First-principles data

When the gas-phase DEA reaction PH(CF₃) + e⁻ → P(CF₃) + H⁻ is calculated with ωB97M-V//ωB97X-D3(BJ) (remark: not checked against measurements), the thermochemical threshold energy at 0 K is 2.56 eV.
When the reaction YCl* + 2 F* → Y vacancy + YF2Cl(g) at a top Y atom (originally bonded to 8 F) on YF3(010) (1.66 nm² cell) is calculated with RPBE//r2SCAN+rVV10 (remark: not checked against measurements), the desorption energy of the etch product is 3.26 eV.
When a vacancy of Pt in free-standing monolayer 1T-PtSe2 is calculated with dielectric-dependent range-separated hybrid r2SCAN (remark: an unsure charge correction; such values missed their lab check), the transition level above valence band (-1/-2) is 2.64 eV, the transition level below conduction band (-1/-2) is -0.17 eV and the transition level relative to the vacuum level (-1/-2) is -3.80 eV.
When the reaction NH2NH* → NHNH* + H* on Ni(111) is calculated with harmonic transition-state theory on rev-vdW-DF2 (remark: this method missed its lab check on barriers), the log10 of the forward rate constant in s⁻¹ (200 °C) is 2.7, the log10 of the forward rate constant in s⁻¹ (300 °C) is 4.6, the log10 of the forward rate constant in s⁻¹ (400 °C) is 6.0 and the log10 of the backward rate constant in s⁻¹ (300 °C, per site at unit coverages) is 4.2.